First-principles data

| compound | space group | case | method | remark | electric quadrupole interaction constant eQV_zz/h of O-17 [MHz] |
|---|---|---|---|---|---|
| monoclinic HfO2 | P21/c | Al on Hf's site next to Ti on Hf's site, charge 0, spin 1/2, about C1 symmetry, nucleus: O with 1 Ti at 1.89 Å and 2 Hf at 2.12 to 2.21 Å, 2.65 Å from the atom with the most spin | r²SCAN on HSE06 geometries | a lower, rearranged state exists; the sign means little, as η is near 1 | 1.92 |